gaseous Sc(OAc)3⁻ (doublet, anion of: tris(acetato)scandium) was studied in ωB97X-D3(BJ) (remark: the ion is at best metastable), where its Sc partial atomic charge (Hirshfeld) equals 0.58 e, its least positive Hirshfeld charge on one acetato ligand equals -0.82 e, its most positive Hirshfeld charge on one acetato ligand equals -0.38 e, its Hirshfeld spin population ρ<sub>spin</sub>(Sc) equals 0.08, its lowest Hirshfeld spin population on one acetato ligand equals 0.01 and its highest Hirshfeld spin population on one acetato ligand equals 0.91.